DFT results

ScCaNaBr6 [P-31c, no. 163] was studied in r²SCAN+rVV10, where its valence-band hole effective mass within the ab plane equals 8.1 mₑ and its effective mass of holes in the c direction equals 0.77 mₑ.
Within r²SCAN+rVV10, AuSrBaI [R3m, no. 160] is found to have a valence-band hole effective mass within the ab plane of 0.15 mₑ and an effective mass of holes in the c direction of 2.3 mₑ.
CuSm2RbSe4 [Cmcm, no. 63] was studied in r²SCAN+rVV10, where its hole effective mass along a equals 0.39 mₑ, its effective mass of holes in the c direction equals 1.2 mₑ and its hole eff. mass (b direction) equals 2.4 mₑ.
AlLiCs2P2 [Ibam, no. 72] was studied in r²SCAN+rVV10, where its hole effective mass along a equals 1.6 mₑ and its effective mass of holes in the c direction equals 1.9 mₑ.
Li2TeO3 (lithium tellurite) [C2/c, no. 15] was studied in r²SCAN+rVV10, where its hole effective mass mh* at 14° to the [10−1] axis equals 3.2 mₑ, its hole eff. mass (b direction) equals 4.0 mₑ and its hole effective mass at 34° from the a* axis equals 8.8 mₑ.
AlCoTeO6 [C2/c, no. 15] was studied in r²SCAN+U, where its hole effective mass mh* at 3° from [001] equals 2.0 mₑ, its hole eff. mass (b direction) equals 5.6 mₑ and its hole effective mass at 3° from the a* axis equals 7.7 mₑ.
Within r²SCAN, Ni2GaSeS2 [P1] is found to have a hole effective mass mh* at 7° to the [1−10] axis of 1.1 mₑ, a hole effective mass mh* at 9° to the [110] axis of 2.2 mₑ and an effective hole mass along a direction tilted 7° from the normal to the a–b plane of 5.6 mₑ.
Within r²SCAN+U+rVV10, WTlK2Br8 [P-1, no. 2] is found to have a hole effective mass mh* at 7° from [001] of 0.66 mₑ and a hole effective mass mh* at 10° to the [110] axis of 3.5 mₑ.
LiCaN [Pnma] was studied in r²SCAN, where its hole eff. mass (b direction) equals 1.3 mₑ, its hole effective mass along a equals 4.3 mₑ and its effective mass of holes in the c direction equals 10 mₑ.
Fr4IBr3 [Cmmm, no. 65] was studied in r²SCAN+rVV10, where its effective mass of holes in the c direction equals 2.4 mₑ, its hole effective mass along a equals 6.0 mₑ and its hole eff. mass (b direction) equals 7.1 mₑ.
Rb4B9Se9 [P-1, no. 2] was studied in r²SCAN, where its hole effective mass mh* at 5° to the [10−1] axis equals 0.96 mₑ, its hole effective mass mh* at 8° to the [111] axis equals 2.4 mₑ and its hole effective mass mh* at 10° to the [1−11] axis equals 4.9 mₑ.
Within r²SCAN+U, V3BaO8 [P-1, no. 2] is found to have an effective hole mass along a direction 11 degrees from the crystallographic b axis of 7.9 mₑ, an effective hole mass along a direction tilted 23° from the normal to the a–b plane of 13 mₑ and a hole effective mass at 44° from the a axis of 26 mₑ.
Within r²SCAN, AgK3O2 [Pnnm, no. 58] is found to have a hole effective mass along a of 13 mₑ, a hole eff. mass (b direction) of 14 mₑ and an effective mass of holes in the c direction of 23 mₑ.
AlSc2YS6 [R3, no. 146] was studied in r²SCAN, where its valence-band hole effective mass within the ab plane equals 1.4 mₑ and its effective mass of holes in the c direction equals 0.53 mₑ.
C12H11NO3 [P-1, no. 2] was studied in r²SCAN+rVV10, where its hole effective mass mh* at 35° to the [101] axis equals 2.7 mₑ and its hole effective mass mh* at 19° to the [10−1] axis equals 5.9 mₑ.
Within r²SCAN+rVV10, K3AsSe4 [Pnma, no. 62] is found to have a hole eff. mass (b direction) of 1.8 mₑ, a hole effective mass along a of 3.7 mₑ and an effective mass of holes in the c direction of 4.1 mₑ.
Within r²SCAN, KAgTiF6 [P312] is found to have a valence-band hole effective mass within the ab plane of 32 mₑ.
Within r²SCAN, TiSm2O5 [Pnma, no. 62] is found to have a hole eff. mass (b direction) of 1.6 mₑ and an effective mass of holes in the c direction of 1.7 mₑ.
Tm2BaTe4 [Pnma, no. 62] was studied in r²SCAN+rVV10, where its hole effective mass along a equals 0.23 mₑ, its effective mass of holes in the c direction equals 0.91 mₑ and its hole eff. mass (b direction) equals 1.5 mₑ.
Tl6SBr4 [P4/mnc, no. 128] was studied in r²SCAN+rVV10, where its valence-band hole effective mass within the ab plane equals 0.94 mₑ and its effective mass of holes in the c direction equals 0.14 mₑ.
Within r²SCAN+rVV10, ZnN6O14 [Fdd2, no. 43] is found to have a hole effective mass along a of 40 mₑ.
Within r²SCAN+rVV10, Sn3PoS8 [R-3m] is found to have a valence-band hole effective mass within the ab plane of 0.71 mₑ and an effective mass of holes in the c direction of 3.2 mₑ.
Within r²SCAN+rVV10, TaOF3 (tantalum oxytrifluoride) [Cmcm, no. 63] is found to have an effective mass of holes in the c direction of 0.57 mₑ, a hole eff. mass (b direction) of 3.0 mₑ and a hole effective mass along a of 42 mₑ.
GaCdNaF6 [P-31c, no. 163] was studied in r²SCAN, where its valence-band hole effective mass within the ab plane equals 4.1 mₑ and its effective mass of holes in the c direction equals 3.0 mₑ.